an O vacancy near the interface of amorphous SiO2 on amorphous InGaZnO4 (model 2), 1.2 Å into the amorphous InGaZnO4 from interface 1, at a site bonded to 1 In + 2 Zn; DFT-HSE06 (remark: one site in one model; shallow levels aren't counted; the defect moves or rebonds away from this site; a nearby site is lower; a lower structure may be missing); stable charge across the gap of amorphous InGaZnO4: 2 e
H_i point defect near the interface of a-HfO<sub>2</sub> on a-InGaZnO<sub>4</sub>, 1.3 Å from interface 1 in a-HfO<sub>2</sub>, bonded to 1 O for q = +1 and to 2 Hf for q = -1; DFT-r2SCAN (remark: one site in one model; shallow levels aren't counted); stable charge across the gap of amorphous InGaZnO4: 1 e
an O vacancy near the interface of amorphous Al2O3 on amorphous InGaZnO4, 5.1 Å into the amorphous InGaZnO4 from interface 1, at a site bonded to 2 Ga + 2 Zn; TASK (remark: one site in one model; shallow levels aren't counted; includes a wider rearrangement of the stack; a lower structure may be missing); stable charge across the gap of amorphous InGaZnO4: 2 e